Simulation summary

Within PBEsol, Zr2PdH2 (I4/mmm) is found to have a coherence length without defects of 173 nm, a product of λ and the phonons' mean square energy of 902 meV², a spread of the superconducting gap over the Fermi surface of 47 %, a London penetration depth without defects of 51 nm and a logarithmic mean energy of the phonons that couple of 12.6 meV.